Calculated properties

stack of MoSe2, MoSe2 and WSe2 (bottom to top) in AbA BaB CbC stacking, stacking sequence read from the bottom up, capital letters denote anions, lattice-matched by strain by optB86b-vdW (remark: not checked against measurements) → van der Waals gap between the facing atomic planes of layers 1 and 2 from the bottom 3.173 Å, van der Waals gap between the facing atomic planes of layers 2 and 3 from the bottom 3.179 Å
MoSe2 multilayer with 3 layers ordered AbA, CaC, AbA from bottom to top, stacking order: bottom → top, anions: uppercase by r2SCAN+rVV10 → van der Waals gap between the facing atomic planes of layers 1 and 2 from the bottom 3.248 Å, van der Waals gap between the facing atomic planes of layers 2 and 3 from the bottom 3.248 Å
4-layer stack of BN in Ab Ba Ab Ba stacking, stacking order: bottom → top, anions: uppercase by LDA (remark: not checked against measurements) → van der Waals gap between the facing atomic planes of layers 1 and 2 from the bottom 3.247 Å, van der Waals gap between the facing atomic planes of layers 2 and 3 from the bottom 3.246 Å, van der Waals gap between the facing atomic planes of layers 3 and 4 from the bottom 3.247 Å
5L-WSe2 in the AbA/CaC/AcA/CaC/AbA stacking configuration, stacking order: bottom → top, anions: uppercase by r2SCAN+rVV10 → van der Waals gap between the facing atomic planes of layers 1 and 2 from the bottom 3.279 Å, van der Waals gap between the facing atomic planes of layers 2 and 3 from the bottom 3.258 Å, van der Waals gap between the facing atomic planes of layers 3 and 4 from the bottom 3.258 Å, van der Waals gap between the facing atomic planes of layers 4 and 5 from the bottom 3.279 Å
3-layer WS2 nanosheet with mirror-symmetric AbA–BcB–AbA stacking, stacking order: bottom → top, anions: uppercase by LDA (remark: not checked against measurements) → van der Waals gap between the facing atomic planes of layers 1 and 2 from the bottom 2.937 Å, van der Waals gap between the facing atomic planes of layers 2 and 3 from the bottom 2.937 Å
5-layer stack of MoS2 in AbA CaC AbA BaB AcA stacking, stacking order: bottom → top, anions: uppercase by r2SCAN+rVV10 → van der Waals gap between the facing atomic planes of layers 1 and 2 from the bottom 3.101 Å, van der Waals gap between the facing atomic planes of layers 2 and 3 from the bottom 3.091 Å, van der Waals gap between the facing atomic planes of layers 3 and 4 from the bottom 3.110 Å, van der Waals gap between the facing atomic planes of layers 4 and 5 from the bottom 3.100 Å
a stack of WS2, MoS2 and WS2 (bottom to top) in AbA CaC AbA stacking, sites lettered from the bottom, anions in capitals, strained to a common lattice by optB86b-vdW (remark: not checked against measurements) → van der Waals gap between the facing atomic planes of layers 1 and 2 from the bottom 3.055 Å, van der Waals gap between the facing atomic planes of layers 2 and 3 from the bottom 3.055 Å
3-layer stack of InSe in AbbA BccB CbbC stacking, stacking order: bottom → top, anions: uppercase by rev-vdW-DF2 (remark: not checked against measurements) → van der Waals gap between the facing atomic planes of layers 1 and 2 from the bottom 3.001 Å, van der Waals gap between the facing atomic planes of layers 2 and 3 from the bottom 3.074 Å
a 3-layer stack of α-In2Se3 (fourfold side down) in AbBcA BaAcB AbBcA stacking, sites lettered from the bottom, anions in capitals by rev-vdW-DF2 (remark: not checked against measurements; rough, as the gap is nearly or fully closed) → van der Waals gap between the facing atomic planes of layers 1 and 2 from the bottom 2.983 Å, van der Waals gap between the facing atomic planes of layers 2 and 3 from the bottom 2.983 Å